triclinic Mo2O2ICl7 (P1) (at a pressure of 2 GPa) was studied in LDA, where its mean electron effective mass equals 1.24 m_e. Within WC, CsCu2P (I41/amd) (at 0.5 GPa) is found to have a mean electron effective mass of 0.37 m_e. orthorhombic MgZn5O6 (magnesium zinc oxide) (C222) was studied in r2SCAN (remark: doubtful: the pseudopotential, basis or grid may have caused an error), where its mean electron effective mass equals 0.23 m_e. Within LMBJ, tetragonal BaNaTeF (P4/nmm) (remark: doubtful) is found to have a mean electron effective mass of 0.72 m_e.